W2SSe3, two-dimensional (2D) nanosheet, uniaxially strained in-plane by +1%, normal to a shortest lattice vector
functional: PBEsol
remark: doubtful
ionization potential: 5.11 eV

In2SeS, sheet, -1.2% biaxial strain in its plane
functional: HSE06@PBE
remark: doubtful
ionization potential: 6.83 eV